{"compound": "low-density amorphous structure of InGaZnO4 at 5.24 grams per cubic centimetre", "system": "O atom (bonded to 1 In, 1 Ga and 1 Zn; to 2 In, 1 Ga and 1 Zn without the defect; 2.65 Å from the defect) at interstitial H (charge +1; as a hydroxyl; nearest metals Zn at 2.5 Å, Zn at 2.6 Å, Zn at 2.6 Å, In at 2.7 Å and In at 3.2 Å)", "method": "HSE06 on r²SCAN geometries", "remark": "such values missed their lab check; a learned potential made the glass; includes a lasting rearrangement of the glass", "C_Q(¹⁷O) [MHz]": 4.99}
{"compound": "amorphous In-Ga-Zn oxide (In:Ga:Zn = 4:2:3)", "system": "O atom (bonded to 1 In and 3 Zn; 2.94 Å from the defect) at interstitial H (charge -1; as a hydroxyl; nearest metals Zn at 2.3 Å, Zn at 2.5 Å, Zn at 2.7 Å, In at 2.7 Å and In at 2.8 Å)", "method": "r2SCAN", "remark": "such values missed their lab check; a learned potential made the glass; it may ionize in a larger cell; metals trap two of the electrons, and in HSE06 such forms are almost never as stable as charge +1", "C_Q(¹⁷O) [MHz]": -3.26, "asymmetry parameter of the nuclear quadrupole interaction": 0.18}
{"compound": "In-Ga-Zn oxide (amorphous, 1:2:1 metal atomic ratio)", "system": "O atom (bonded to 2 Ga and 1 Zn; 2.40 Å from the defect) at an O vacancy holding one H (charge -1; as H on metal; the missing O was bonded to 1 In and 2 Ga; nearest metals In at 1.6 Å, Ga at 1.7 Å, Ga at 2.0 Å, Zn at 3.4 Å and In at 3.8 Å)", "method": "LAK on r²SCAN geometries", "remark": "such values missed their lab check; a learned potential made the glass; metals trap two of the electrons, and in HSE06 such forms are almost never as stable as charge +1", "C_Q(¹⁷O) [MHz]": 4.38}
{"compound": "In-Ga-Zn oxide (amorphous, 2:1:1 metal atomic ratio)", "system": "O atom (bonded to 2 In and 1 Ga; 2.26 Å from the defect) at an O vacancy (charge +2; the missing O was bonded to 1 In and 2 Ga; nearest metals Ga at 2.3 Å, In at 2.5 Å, Ga at 2.6 Å, In at 3.1 Å and In at 3.6 Å)", "method": "HSE06 on r²SCAN geometries", "remark": "such values missed their lab check; a learned potential made the glass", "C_Q(¹⁷O) [MHz]": 5.84}
{"compound": "amorphous In-Ga-Zn oxide (In:Ga:Zn = 5:1:6)", "system": "O atom (of a hydroxyl; neighbours Zn at 1.99 Å (which has 4 O), In at 2.28 Å (6 O), In at 2.38 Å (4 O); H at 0.975 Å; 0.97 Å from the defect) at interstitial H (charge -1; as a hydroxyl; nearest metals Zn at 2.4 Å, In at 2.6 Å, In at 2.8 Å, In at 2.9 Å and In at 3.1 Å)", "method": "HSE06 on r²SCAN geometries", "remark": "such values missed their lab check; a learned potential made the glass; metals trap two of the electrons, and in HSE06 such forms are almost never as stable as charge +1; includes a lasting rearrangement of the glass", "C_Q(¹⁷O) [MHz]": -5.44, "asymmetry parameter of the nuclear quadrupole interaction": 0.60}
{"compound": "In-Ga-Zn oxide (amorphous, 2:1:3 metal atomic ratio)", "system": "O atom (bonded to 2 In, 1 Ga and 1 Zn; to 1 In, 1 Ga and 2 Zn without the defect; 2.72 Å from the defect) at an O vacancy holding one H (charge -1; as H on metal; the missing O was bonded to 2 In and 2 Zn; nearest metals Zn at 1.9 Å, In at 1.9 Å, Zn at 2.3 Å, In at 2.6 Å and Zn at 3.7 Å)", "method": "r2SCAN", "remark": "such values missed their lab check; a learned potential made the glass; it may ionize in a larger cell; metals trap two of the electrons, and in HSE06 such forms are almost never as stable as charge +1", "C_Q(¹⁷O) [MHz]": 3.83, "asymmetry parameter of the nuclear quadrupole interaction": 0.60}
{"compound": "In-Ga-Zn oxide (amorphous, 5:1:3 metal atomic ratio)", "system": "O atom (bonded to 1 Ga and 2 Zn; 3.02 Å from the defect) at an O vacancy holding one H (charge +1; as H on metal; the missing O was bonded to 1 Ga and 2 Zn; nearest metals Ga at 1.9 Å, Zn at 2.0 Å, Zn at 2.3 Å, In at 3.0 Å and Ga at 3.4 Å)", "method": "LAK on r²SCAN geometries", "remark": "such values missed their lab check; a learned potential made the glass", "C_Q(¹⁷O) [MHz]": 5.12}
{"compound": "amorphous indium-gallium oxide (1:1 In:Ga)", "system": "O atom (bonded to 1 In and 2 Ga at 1.85 to 2.09 Å), pristine, quenched model 1", "method": "HSE06 on r²SCAN geometries", "remark": "such values missed their lab check; a learned potential made the glass; the sign means little, as η is near 1", "C_Q(¹⁷O) [MHz]": 2.81}